With transition-state theory on r2SCAN+rVV10, we obtain for the reaction O-H* + HfCl4 → O-HfCl3* + HCl at a full inhibitor layer of dichlorodimethylsilane (bound by SiMe2Cl2 + H* → SiC2H6Cl* + HCl; 3.3 per nm²) on amorphous HfO2 with 6.7 OH per nm² (1.19 nm² cell, gas at 10 Pa) (remark: not checked against measurements; one patch of a glass that a learned potential made; with estimated vibrations) a common logarithm of the net per-site reaction rate in s⁻¹ at 150 °C, competition from other reactions ignored of -16.8, a common logarithm of the net per-site reaction rate in s⁻¹ at 250 °C, competition from other reactions ignored of -13.8 and a common logarithm of the net per-site reaction rate in s⁻¹ at 350 °C, competition from other reactions ignored of -11.8.

With HSE06-D3(BJ)//r2SCAN+rVV10, we obtain for the reaction C6H11* + H2O → C6H12O + H* at a full inhibitor layer of 3-hexyne (bound by hexyne + H* → C6H11*; 2.7 per nm²) on amorphous WO<sub>3</sub> surface bearing 4.1 OH groups per square nanometer, a model of the native oxide on W metal (slab cell with a surface area of 1.46 nm²) (remark: r2SCAN+rVV10 missed its lab check on layers' densities and losses; an approximate top, which may be no true saddle; one patch of a glass that a learned potential made) a reaction barrier from the adsorbed state of 2.50 eV and a transition-state energy relative to the separated reactants of 2.18 eV.

With transition-state theory on optB88-vdW//r2SCAN+rVV10, we obtain for the reaction WF6 → WF5* + F* at a full inhibitor layer of acetic acid (bound by AcOH → C2H3O2* + ½ H2; 7.4 per nm²) on clean (110) facet of W (1.48 nm² surface unit cell, gas-phase pressure of 10 Pa) (remark: not checked against measurements; from a constrained structure, not a true saddle; the adsorbed precursor is ionized, so this holds only at about one per cell; the inhibitors move aside, over an unknown barrier; the product can fall back, so it assumes a further step that takes 1 s; the top may be a constrained point on the way into the layer; with estimated vibrations) a common logarithm of the net per-site reaction rate in s⁻¹ at 250 °C, competition from other reactions ignored of -21.2, a common logarithm of the net per-site reaction rate in s⁻¹ at 400 °C, competition from other reactions ignored of -16.5 and a common logarithm of the net per-site reaction rate in s⁻¹ at 550 °C, competition from other reactions ignored of -14.0.

With r2SCAN+rVV10, we obtain for Mo(CO)6 adsorbed on a full inhibitor layer of (dimethylamino)dimethyl(octyl)silane (bound by SiMe2(nOct)(NMe2) → SiC12H28N* + ½ H2; 2.6 per nm²) on clean (110) facet of Mo (slab cell with a surface area of 1.54 nm²) a d(O_mol···H_inh), shortest of 2.51 Å, a z(Mo, precursor) − z(top heavy atom, undisturbed layer) of 0.5 Å and a total Bader charge of the adsorbed molecule of -0.12 e.

Calculations on the reaction ZnEt2 → ZnEt* + Et* (ZnEt2 = diethylzinc) on amorphous Al<sub>2</sub>O<sub>3</sub> surface with an OH density of 7.2 nm⁻² (slab cell with a surface area of 1.11 nm²) with r2SCAN+rVV10 (remark: not checked against measurements; one patch of a glass that a learned potential made; other bonds change too; the slab has a lower form) yield a reaction energy from the separated reactants to the adsorbed products of -0.31 eV.

With transition-state theory on r2SCAN+rVV10, we obtain for tricarbonyl(trimethylenemethane)ruthenium adsorbed on a full inhibitor layer of bis(dimethylamino)dimethylsilane (bound by SiMe2(NMe2)2 + H* → SiC4H12N* + C2H7N; 2.0 per nm²) on amorphous MoO3 with 4.1 OH per nm² (a model of molybdenum's native oxide) (1.46 nm² cell, gas at 10 Pa) (remark: not checked against measurements; one patch of a glass that a learned potential made; with estimated vibrations) a log10(equilibrium coverage) of the molecularly adsorbed species at 250 °C, as a fraction of sites and with reactions neglected of -9.1.

With optB88-vdW//r2SCAN+rVV10, we obtain for the reaction Ru(tmm)(CO)3 → C7H5O3Ru* + H* (by C-H scission; Ru(tmm)(CO)3 = tricarbonyl(trimethylenemethane)ruthenium) at a full inhibitor layer of butanoic acid (bound by nPrCOOH → C4H7O2* + ½ H2; 6.3 per nm²) on clean (0001) facet of Ru (slab cell with a surface area of 1.57 nm²) (remark: not checked against measurements; from a constrained structure, not a true saddle; the inhibitors move aside, over an unknown barrier) a transition-state energy relative to the separated reactants of 7.05 eV, a reaction barrier from the adsorbed state of 7.51 eV and a change in transition-state energy due to the inhibitor (inhibited − uninhibited, most favorable site on each) of 9.77 eV.

With r2SCAN+rVV10, we obtain for an inhibitor layer of (dimethylamino)trimethylsilane (bound by SiMe3(NMe2) → SiC5H14N* + ½ H2) on clean (111) facet of Ir (grafting density 0.6 molecules/nm², 1.59 nm² simulation cell) a fractional coverage based on van der Waals radii of 0.27, a maximum pinhole diameter of 8.2 Å and an average elevation of the molecules' outermost atoms above the surface of 5.5 Å.